{"formula": "alpha-quartz SiO₂", "sg": "P3₂21", "case": "carbon atom occupying a silicon lattice site adjacent to a phosphorus atom occupying a silicon lattice site, charge +1, C1 symmetry, atom: the defect's P, with 4 O as neighbours", "xc": "r²SCAN", "largest principal self-force constant with all other atoms frozen [eV/Å²]": 89.3, "on-site force constant along the intermediate principal axis (all other atoms fixed) [eV/Å²]": 53.1, "smallest eigenvalue of the on-site force-constant matrix with all other atoms held fixed [eV/Å²]": 52.0}
{"formula": "4H-SiC", "sg": "P6₃mc", "case": "phosphorus atom occupying a carbon lattice site adjacent to a native carbon interstitial, 4H polytype, charge +1, C1 symmetry, atom: the defect's C, with 1 C, 2 Si and 1 P as neighbours", "xc": "r²SCAN", "largest principal self-force constant with all other atoms frozen [eV/Å²]": 46.6, "on-site force constant along the intermediate principal axis (all other atoms fixed) [eV/Å²]": 19.9, "smallest eigenvalue of the on-site force-constant matrix with all other atoms held fixed [eV/Å²]": 4.18}